{"compound": "hexagonal La₂O₃", "system": "Fe(La)", "method": "r²SCAN with HSE06 band edges", "remark": "less sure for a partly filled d or f shell; r2SCAN misplaces the host's 4f levels; a charge may not be stable; the host's gap may be too narrow; this method missed its lab check", "(2+/3+) thermodynamic transition level above the valence band edge [eV]": 0.87, "(2+/3+) thermodynamic transition level below the conduction band edge [eV]": 4.42, "(+/2+) thermodynamic transition level above the valence band edge [eV]": 0.98, "(+/2+) thermodynamic transition level below the conduction band edge [eV]": 4.30, "(0/+) thermodynamic transition level above the valence band edge [eV]": 0.98, "(0/+) thermodynamic transition level below the conduction band edge [eV]": 4.30}
{"compound": "Si(100)-(2×1), with one H on each dimer atom", "system": "reaction Si-H* + AlH3(NMe3) → Si-AlH2(NMe3)* + H2 (ligand exchange on a hydrogen-ended surface), 1.18 nm² cell", "method": "HSE06-D3(BJ)//r²SCAN+rVV10", "remark": "its k-points omit Γ, so the gap may be too wide", "position of the reacted slab's lowest empty electronic state relative to E_vac after release of any product gas [eV]": -2.40}
{"compound": "gaseous ZnCl(iPr-amd)", "system": "name: chloro(N,N'-diisopropylacetamidinato)zinc", "method": "G0W0@ωB97X-D3(BJ)//ωB97X-D3(BJ)", "remark": "not checked against measurements", "binding energy of occupied level 20, counted from the highest, with levels of like energy grouped [eV]": 16.8, "binding energy of occupied level 21, counted from the highest, with levels of like energy grouped [eV]": 17.0, "binding energy of occupied level 22, counted from the highest, with levels of like energy grouped [eV]": 17.2, "binding energy of occupied level 23, counted from the highest, with levels of like energy grouped [eV]": 17.7, "binding energy of occupied level 24, counted from the highest, with levels of like energy grouped [eV]": 19.1, "binding energy of occupied level 25, counted from the highest, with levels of like energy grouped [eV]": 20.4}
{"compound": "sapphire (Al₂O₃)", "system": "nearest-neighbor Mg(Al)–C(O) pair, charge-state-specific ground-state geometry", "method": "HSE", "remark": "the supercell may bias an open shell's anisotropy; its two charges lie on unlike sites or axes; a charge isn't stable at this strain; not checked against measurements", "Fermi level above EV at which the stable charge state changes between +1 and 0, with -2% biaxial strain in the (001) plane [eV]": 3.253}
{"compound": "m-HfO₂", "system": "P(O), O_3c site, defect charge +1, P relaxed to an interstitial-like position next to the vacated site", "method": "HSE", "smallest eigenvalue of the on-site force-constant matrix of P [eV/Å²]": 10.9, "on-site force constant of P along the intermediate principal axis [eV/Å²]": 15.1, "on-site force constant of P along the stiffest direction [eV/Å²]": 28.3}
{"compound": "HF₂⁻-induced rupture of the Ge–Ge bond in the model germanium cluster Ge(GeH₃)₃-GeH₃ in water with NH₄⁺ present", "system": "explicit solvation by 3 extra waters, 1 molar etchant in preassociated form, direct channel, not via an adduct", "method": "ωB97M-V/C-PCM//B3LYP-D4", "remark": "this method missed its lab check; ωB97M-V's barriers for Ge and SiGe are far above those from measured etch rates", "maximum Gibbs energy rise from the reactants or any minimum to a later transition state at 25 °C [kJ mol⁻¹]": 177.2, "decadic logarithm of the Eyring–Polanyi rate per bond in s⁻¹ at 25 °C with the pre-formed etchant complex at 1 mol dm⁻³": -18.2}
{"compound": "zircon-type HfSiO₄", "system": "nearest-neighbor Si(Hf)–P(Si) pair, q = +1", "method": "r²SCAN", "remark": "such values missed their lab check, which had only other elements", "initial-state Hf 4f BE shift vs. pristine bulk (one atom, 4.8 Å from defect center) [eV]": 0.28}
{"compound": "β-Si3N4(0001) with 6.0 NH2 and 6.0 NH per nm²", "system": "band of the rock of NH2 bonded to Si (3 modes per cell) at the reacting site before the step N-H* + Si(nPr)Cl3 → N-Si(nPr)Cl2* + HCl, 1.5 nm² cell", "method": "rev-vdW-DF2", "remark": "not checked against measurements", "IIR per cell (E ⊥ surface) [km/mol]": 2.7}